Calculations on the reaction O-H* + HfCl4 → O-HfCl3* + HCl (first ligand exchange) on OH-terminated amorphous Al₂O₃ (7.2 OH/nm²) (lateral cell area of 1.11 nm²) with r2SCAN+rVV10 (remark: not checked against measurements; one patch of a glass that a learned potential made; other bonds change too) yield an adsorption energy of the reactant before it reacts (negative values mean binding) of -2.57 eV, a reaction energy from separated reactants to separated products of -1.43 eV, a reaction energy ΔE, separated reactants → adsorbed products (before desorption) of -1.71 eV and a ΔE_des of the gaseous product of 0.29 eV.

Calculations on the reaction GeH4(g) → GeH3* + H* (dissociative adsorption) at two bonded surface atoms (bare Ge and bare Ge) on otherwise H-covered Si(110) (1.25 nm² cell) with r2SCAN+rVV10 (remark: not checked against measurements) yield an adsorption energy of the reactant before it reacts (negative values mean binding) of -0.34 eV and an energy of reaction, from isolated reactants to product of -1.88 eV.

With r2SCAN+rVV10, we obtain for the reaction Ge-H* + Hf(NMe2)4 → Ge-Hf(NMe2)3* + HNMe2 (ligand exchange on a hydrogen-ended surface) on H-terminated Ge(100)-(2×1) with one H per dimer atom (lateral cell area of 1.28 nm²) (remark: not checked against measurements) an adsorption energy of the reactant before it reacts (negative values mean binding) of -0.69 eV, a reaction energy from separated reactants to separated products of -0.49 eV, a reaction energy ΔE, separated reactants → adsorbed products (before desorption) of -0.89 eV and a ΔE_des of the gaseous product of 0.40 eV.

Calculations on the reaction N-SiCl3* + H → N-SiCl2* + HCl (ligand's removal by a hydrogen atom; following N-H* + SiCl4 → N-SiCl3* + HCl; the grafted Si is bonded to one NH of the surface) on β-Si₃N₄(0001) terminated with 6.0 NH₂ and 6.0 NH groups per nm² (lateral cell area of 1.50 nm²) with ωB97M-V//r2SCAN+rVV10 with a CCSD(T) cluster correction (remark: not checked against measurements) yield an adsorption energy of the reactant before it reacts (negative values mean binding) of 0.02 eV, a reaction energy from separated reactants to separated products of 0.31 eV, a reaction energy ΔE, separated reactants → adsorbed products (before desorption) of 0.17 eV and a ΔE_des of the gaseous product of 0.14 eV.

Calculations on the etch step *In + *OH + HCl(g) → *In-Cl + H2O(g) (HCl turning OH into H2O, with its Cl going to In) on amorphous InGaZnO₄ surface with 6.9 OH nm⁻² (A = 1.16 nm² per surface cell) with RPBE//r2SCAN+rVV10 (remark: not checked against measurements; one patch of a glass that a learned potential made; the surface is metastable, as it has a lower form) yield a ΔE_ads before reaction (negative if bound) of -0.03 eV, a reaction energy from the separated reactants to the separated products of -0.91 eV, a reaction energy before product desorption, relative to the separated reactants of -1.17 eV and an energy change on desorption of the gaseous product of 0.26 eV.

With rev-vdW-DF2//r2SCAN+rVV10, we obtain for the reaction Ge2H6(g) → Ge2H5* + H* (dissociative adsorption) at two neighbouring top atoms (bare Si and bare Si) on otherwise hydrogen-terminated Si(111) surface (lateral cell area of 1.15 nm²) (remark: not checked against measurements) an adsorption energy of the reactant before it reacts (negative values mean binding) of -0.61 eV and an energy of reaction, from isolated reactants to product of -2.76 eV.

With HSE06-D3(BJ)//r2SCAN+rVV10, we obtain for the reaction N-H* + SiMe3(NMe2) → N-SiMe3* + HNMe2 (first ligand exchange) on alpha-cristobalite SiO₂ (101) with NH₂ sites at an areal density of 4.9 per nm² (lateral cell area of 1.63 nm²) (remark: not checked against measurements; the surface is metastable, as it has a lower form) an adsorption energy of the reactant before it reacts (negative values mean binding) of -0.69 eV, a reaction energy from separated reactants to separated products of -0.53 eV, a reaction energy ΔE, separated reactants → adsorbed products (before desorption) of -0.95 eV and a ΔE_des of the gaseous product of 0.42 eV.

With r2SCAN+rVV10, we obtain for the reaction H2(g) + Cl* → H* + HCl(g) (exchange with a surface group; the two bonds swap partners) at a surface Si atom on 4H-SiC (0001) surface with the remaining sites H-covered (H* on an Si next to the site, 0.98 nm² cell) (remark: not checked against measurements) an adsorption energy of the reactant before it reacts (negative values mean binding) of -0.03 eV, a reaction energy from separated reactants to separated products of 1.01 eV, a reaction energy ΔE, separated reactants → adsorbed products (before desorption) of 0.90 eV and a ΔE_des of the gaseous product of 0.11 eV.

Calculations on the reaction MoO2Cl2 → MoO2Cl* + Cl* (dissociative adsorption) on bare rutile SnO2(110) (lateral cell area of 1.29 nm²) with ωB97M-V//r2SCAN+rVV10 (remark: not checked against measurements; sensitive to the slab's thickness) yield an adsorption energy of the reactant before it reacts (negative values mean binding) of -2.02 eV, an energy of reaction, from isolated reactants to product of -2.63 eV and a reaction energy relative to the separated reactants, product at the best site found of -3.53 eV.

With r2SCAN+rVV10, we obtain for the reaction AsH3(g) → AsH2* + H* (dissociative adsorption) at two atoms of one trimer (bare As and bare As) on clean GaAs(111)B-2×2 (1.66 nm² cell) (remark: not checked against measurements) an adsorption energy of the reactant before it reacts (negative values mean binding) of -0.25 eV and an energy of reaction, from isolated reactants to product of -0.21 eV.

Calculations on the etch step HCl(g) → Cl (on 1 W) + H (on 1 O) (HCl splitting its H-Cl bond, starting over W and O) on pristine monoclinic WO₃(001) (A = 1.08 nm² per surface cell) with r2SCAN+rVV10 (remark: not checked against measurements) yield a ΔE_ads before reaction (negative if bound) of -0.64 eV and a reaction energy referenced to the separated reactants of -0.69 eV.

With rev-vdW-DF2//r2SCAN+rVV10, we obtain for the etch step *Ti + *OH + HCl(g) → *Ti-Cl + H2O(g) (HCl turning OH into H2O, with its Cl going to Ti; once the site has reacted with 1 HCl) on bare TiO₂-terminated tetragonal SrTiO₃(001) (A = 1.21 nm² per surface cell) (remark: not checked against measurements) a ΔE_ads before reaction (negative if bound) of -0.81 eV, a reaction energy from the separated reactants to the separated products of 0.23 eV, a reaction energy from the separated reactants to the separated products, at the best site found of 0.04 eV and a reaction energy before product desorption, relative to the separated reactants of -0.85 eV.